{"compound": "Cr4Ru", "space_group": "I4/m", "method": "OFR2", "remark": "doubtful: it includes the strain energy of another functional's geometry", "formation enthalpy [eV atom⁻¹]": 0.10}
{"compound": "Ta3V2CN4", "space_group": "P3m1", "method": "r2SCAN+SOC", "formation enthalpy [eV atom⁻¹]": -1.09}